First-principles data

With r2SCAN, we obtain for wurtzite LiBr [P63mc] a highest piezoelectric coupling k² for thickness-longitudinal vibration of 5.5 %, a piezoelectric charge coefficient d33 along the direction of its maximum of 16.3 pC/N, a maximum longitudinal piezoelectric stress coefficient of 0.29 C/m², a maximum e31,f of 0.27 C/m², a maximum piezoelectric voltage constant g33 of 328.1 mV m/N and a largest ratio of the squared effective piezoelectric coefficient e31,f to the absolute permittivity of 1.6 GPa.

Calculations on ZnTiN2 [Pna21] with r2SCAN yield a highest piezoelectric coupling k² for thickness-longitudinal vibration of 2.3 %, a piezoelectric charge coefficient d33 along the direction of its maximum of 7.0 pC/N, a maximum longitudinal piezoelectric stress coefficient of 0.89 C/m², a maximum e31,f of 0.78 C/m², a maximum piezoelectric voltage constant g33 of 45.4 mV m/N and a largest ratio of the squared effective piezoelectric coefficient e31,f to the absolute permittivity of 4.1 GPa.

With r2SCAN, we obtain for tetragonal KNa2PO4 [P-421c] a highest piezoelectric coupling k² for thickness-longitudinal vibration of 0.2 %, a piezoelectric charge coefficient d33 along the direction of its maximum of 2.1 pC/N, a maximum longitudinal piezoelectric stress coefficient of 0.09 C/m², a maximum e31,f of 0.12 C/m², a maximum piezoelectric voltage constant g33 of 34.3 mV m/N and a largest ratio of the squared effective piezoelectric coefficient e31,f to the absolute permittivity of 0.2 GPa.

Calculations on NaZnAlS3 [Cc] with r2SCAN yield a highest piezoelectric coupling k² for thickness-longitudinal vibration of 4.7 %, a piezoelectric charge coefficient d33 along the direction of its maximum of 10.2 pC/N, a maximum longitudinal piezoelectric stress coefficient of 0.53 C/m², a maximum e31,f of 0.47 C/m², a maximum piezoelectric voltage constant g33 of 132.6 mV m/N and a largest ratio of the squared effective piezoelectric coefficient e31,f to the absolute permittivity of 3.0 GPa.

Calculations on triclinic TiSnF6 [P1] with r2SCAN yield a highest piezoelectric coupling k² for thickness-longitudinal vibration of 62.9 % and a maximum longitudinal piezoelectric stress coefficient of 1.99 C/m².

With r2SCAN+rVV10, we obtain for rhombohedral Na2Sn2Br3Cl3 [R3] a highest piezoelectric coupling k² for thickness-longitudinal vibration of 41.3 %, a maximum longitudinal piezoelectric stress coefficient of 1.12 C/m², a maximum e31,f of 0.74 C/m², a maximum piezoelectric voltage constant g33 of 518.2 mV m/N, a largest ratio of the squared effective piezoelectric coefficient e31,f to the absolute permittivity of 3.2 GPa and a hydrostatic piezoelectric charge coefficient of 76.1 pC/N.

With r2SCAN+rVV10, we obtain for rhombohedral Na3SbSeS3 [R3c] a highest piezoelectric coupling k² for thickness-longitudinal vibration of 10.4 %, a piezoelectric charge coefficient d33 along the direction of its maximum of 22.3 pC/N, a maximum longitudinal piezoelectric stress coefficient of 0.67 C/m², a maximum e31,f of 0.29 C/m², a maximum piezoelectric voltage constant g33 of 195.7 mV m/N and a largest ratio of the squared effective piezoelectric coefficient e31,f to the absolute permittivity of 0.9 GPa.

With r2SCAN+U, with HSE06's ε∞, we obtain for hexagonal yttrium orthoferrite [P63cm] a highest piezoelectric coupling k² for thickness-longitudinal vibration of 0.0 %, a maximum piezoelectric voltage constant g33 of 2.0 mV m/N, a largest ratio of the squared effective piezoelectric coefficient e31,f to the absolute permittivity of 0.0 GPa and a k²_max (thickness-shear mode) of 0.0 %.

With r2SCAN, we obtain for orthorhombic LiGaB2O5 [Ima2] a highest piezoelectric coupling k² for thickness-longitudinal vibration of 1.5 %, a piezoelectric charge coefficient d33 along the direction of its maximum of 6.2 pC/N, a maximum longitudinal piezoelectric stress coefficient of 0.53 C/m², a maximum e31,f of 0.95 C/m², a maximum piezoelectric voltage constant g33 of 62.1 mV m/N and a largest ratio of the squared effective piezoelectric coefficient e31,f to the absolute permittivity of 9.9 GPa.

Calculations on orthorhombic CaMgMn2O4 [Cmmm] with a symmetry test for piezoelectricity yield a highest piezoelectric coupling k² for thickness-longitudinal vibration of 0.0 %, a piezoelectric charge coefficient d33 along the direction of its maximum of 0.0 pC/N, an unsigned longitudinal piezoelectric modulus d in the c direction of 0.0 pC/N, a maximum longitudinal piezoelectric stress coefficient of 0.00 C/m², a maximum e31,f of 0.00 C/m² and a maximum piezoelectric voltage constant g33 of 0.0 mV m/N.

Calculations on orthorhombic aluminum oxyhydroxide [Pmn21] with r2SCAN yield a highest piezoelectric coupling k² for thickness-longitudinal vibration of 10.4 %, a piezoelectric charge coefficient d33 along the direction of its maximum of 5.6 pC/N, a maximum longitudinal piezoelectric stress coefficient of 1.95 C/m², a maximum e31,f of 1.28 C/m², a maximum piezoelectric voltage constant g33 of 55.5 mV m/N and a largest ratio of the squared effective piezoelectric coefficient e31,f to the absolute permittivity of 17.5 GPa.

Calculations on orthorhombic BaZnSnS4 [Ama2] with r2SCAN+rVV10 yield a highest piezoelectric coupling k² for thickness-longitudinal vibration of 0.4 %, a piezoelectric charge coefficient d33 along the direction of its maximum of 3.1 pC/N, a maximum longitudinal piezoelectric stress coefficient of 0.17 C/m², a maximum e31,f of 0.17 C/m², a maximum piezoelectric voltage constant g33 of 37.8 mV m/N and a largest ratio of the squared effective piezoelectric coefficient e31,f to the absolute permittivity of 0.4 GPa.